Crystal & Space group & Functional & Calculated minimum direct energy gap [eV] & Calculated E$_{gap}$ with SO coupling [eV] \\
\hline
Sc$_{2}$CoMgSbI$_{4}$ & P3m1 & HSE06 & 1.46 & 1.14 \\